Computed values

| Compound | Space group | Case | Functional | Remark | Result |
|---|---|---|---|---|---|
| ordered Sr0.5Ca0.5Ga | Amm2 | - | hybrid DFT (HSE06) | - | calculated bandgap 0.00 eV |
| PZO (PbZrO3) | P21/c | (100) facet, slab thickness = 13.9 Å | r2SCAN+rVV10 | - | surface energy σ 0.62 J/m² |
| YAgSTe | P21 | - | MACE-MPA-0+D3(BJ) (machine-learned potential) | - | shear modulus (VRH average) 24.46 GPa; aggregate Young's modulus Y (VRH) 64.11 GPa; highest Gamma-point phonon wavenumber of the calculated cell 252.8 cm^-1; Poisson's ratio (Voigt–Reuss–Hill average) 0.310; longitudinal wave speed cL in a polycrystal 3.849 km/s; isotropic aggregate VS 2.018 km/s |
| Sr3PbTe4 | P4/mmm | neutral lead monovacancy, 32-atom cell, chemical potentials of the pure elements | r2SCAN+rVV10 | - | defect formation enthalpy ΔHf 2.94 eV |
| (110) MgYPdAg surface | F-43m | slab thickness = 7.2 Å | v2-sregTM | - | work function 3.58 eV |
| K2VCl3F | Immm | (010) surface, 7.3 Å film | DFT (r2SCAN) | not the ground state | E_vac − E_VBM 2.98 eV |
| CrRh4Ga3 | R-3m | neutral gallium monovacancy (14-fold site), 32-atom cell, chemical potentials of the pure elements | r2SCAN+rVV10 | - | defect formation enthalpy ΔHf 2.71 eV |
| Mg3PdZn | C2/m | - | hybrid DFT (HSE06) | - | DOS near EF (about ±0.2 eV) 0.248 states/eV per atom |
| Mg5Zn3O8 | F222 | neutral Mg vacancy (site 1 of 3), 32-atom cell | DFT (r2SCAN) | - | average nearest-neighbor outward relaxation at the defect site 0.143 angstrom; largest displacement of a host atom 0.185 angstrom |
| Fe6Co4PtNi | P4mm | aluminum incorporated on the cobalt sublattice (site 3 of 4), doped with 25% aluminum | DFT-LDA | - | DOS near EF (about ±0.4 eV) 1.035 states/eV per atom; spin polarisation of the electronic states near the Fermi level -55.19 %; net spin magnetic moment per cell 20.92 μ_B; highest spin magnetic moment among all atomic sites 2.771 μ_B |
| ordered AlP0.6As0.4 | C2 | neutral phosphorus monovacancy (site 2 of 2), 30-atom cell, chemical potentials of the pure elements | DFT (PBEsol) | - | defect formation enthalpy ΔHf 4.00 eV |
| SrCu3 | R-3m | silver incorporated on the copper sublattice (site 1 of 2), sublattice concentration 1/24 | BEEF-vdW | - | DOS near EF (about ±0.4 eV) 0.384 states/eV per atom |
| HfZrS2Se2 | C2/m | sheet, 2 layers | r2SCAN+rVV10 | doubtful: the result may have an error that comes from the set-up or the analysis | electron effective mass m* 0.46 mₑ |
| scandium(III) telluride (Sc2Te3) | P-1 | neutral tellurium monovacancy (site 1 of 6), 40-atom simulation cell | DFT-LDA | - | highest spin magnetic moment among all atomic sites 0.000 μ_B |
| ordered W0.5Mo0.5Se0.5Te1.5 | P3m1 | - | SG4 | - | calculated widest band gap in the vicinity of the Fermi level 0.434 eV; calculated occupied-unoccupied gap 0.434 eV |
| Cd3Hg2Se2Te3 | Cm | neutral Cd vacancy (next to 1 Se and 3 Te), 30-atom cell, from the pure elements | DFT (PBEsol) | doubtful | defect formation enthalpy ΔHf 2.35 eV |
| Zr5Si3 | P-31m | Al substituting for Si, 1 in 18 | DFT (r2SCAN) | - | unit-cell parameter a 8.010 angstrom; lattice parameter c 5.577 angstrom; average bond length at the dopant site (11 nearest neighbors) 2.953 angstrom; relative change in volume per atom 0.483 % |
| (11-20) SrLaZn2Si2 surface | P-3m1 | slab thickness = 8.4 Å | r2SCAN+D4 | - | DOS near EF (about ±0.2 eV) 0.466 states/eV per atom |
| Ni6AgS8 | R-3 | neutral S vacancy (next to 4 Ni), 30-atom cell | DFT (r2SCAN) | - | DOS near EF (about ±0.4 eV) 0.509 states/eV per atom |
| RbAmCO5 | P63/mmc | neutral C vacancy, 48-atom cell, from the pure elements | DFT (PBEsol) | doubtful | defect formation enthalpy ΔHf 5.78 eV |
| (11-20) Ni2Cu2Al3 surface | R3m | slab thickness = 6.7 Å | hybrid DFT (HSE06) | - | DOS near EF (about ±0.2 eV) 0.402 states/eV per atom |
| (11-20) TiPdGe surface | P63mc | slab thickness = 8.4 Å | DFT-LDA | - | DOS near EF (about ±0.2 eV) 0.771 states/eV per atom |
| lithium indium tungstate (LiInW2O8) | C2/c | sodium incorporated on the lithium sublattice, sublattice concentration 1/4 | DFT (r2SCAN) | - | unit-cell parameter a 9.677 angstrom; unit-cell parameter b 11.71 angstrom; lattice parameter c 4.971 angstrom; average bond length at the dopant site (4 nearest neighbors) 2.229 angstrom; relative change in volume per atom 1.734 % |
| IrCo | I41/amd | - | rVV10 | - | DOS near EF (about ±0.2 eV) 1.249 states/eV per atom; ⟨vF⟩ 3.712 10⁵ m/s; spin polarisation of the electronic states near the Fermi level -20.09 %; highest spin magnetic moment among all atomic sites 0.705 μ_B |
| Ba2NiO4 | I4/mmm | K substituting for Ba, 25% K | DFT-LDA | - | DOS near EF (about ±0.4 eV) 0.935 states/eV per atom; spin polarisation of the electronic states near the Fermi level -45.93 %; net spin magnetic moment per cell 2.684 μ_B; highest spin magnetic moment among all atomic sites 0.543 μ_B |
| (11-20) HfTa2NbN4 surface | P3m1 | slab thickness = 6.0 Å | PET-OMat-S (machine-learned potential) | - | surface energy σ 2.09 J/m² |
| NbMoHf2O8 | C222 | - | PET-OMat-S (machine-learned potential) | - | V/N 14.1 Å³ per atom |
| HfGe2Si3N8 | C2/m | Ga substituting for Si (6-fold site), 1 in 6 | DFT (PBEsol) | doubtful | net spin magnetic moment per cell 0.000 μ_B; highest spin magnetic moment among all atomic sites 0.000 μ_B |
| Ta4ScV7 | C2221 | middle pair | DFT (PBEsol) | doubtful: the cell, or its vacuum, may be too small for this result | pair interaction energy (negative = attractive) -0.282 eV |
| ordered WSSe0.5Te0.5 | P3m1 | neutral sulfur monovacancy (site 1 of 4), 36-atom cell, chemical potentials of the pure elements | DFT-LDA | doubtful: it includes the strain energy of another functional's geometry | defect formation enthalpy ΔHf 4.15 eV |
| Cd4HgZnS6 | P3m1 | neutral Hg-on-S antisite (site 5 of 6), 36-atom cell | DFT (PBEsol) | doubtful: the moment doesn't fit the electron count, so bands are partly filled on this k-mesh | net spin magnetic moment per cell 1.127 μ_B; highest spin magnetic moment among all atomic sites 0.106 μ_B |
| ScTiCu4Al2 | P4/mmm | neutral Cu-on-Al antisite (8-fold site), 32-atom cell | DFT (r2SCAN) | - | average nearest-neighbor outward relaxation at the defect site -0.009 angstrom; largest displacement of a host atom 0.052 angstrom |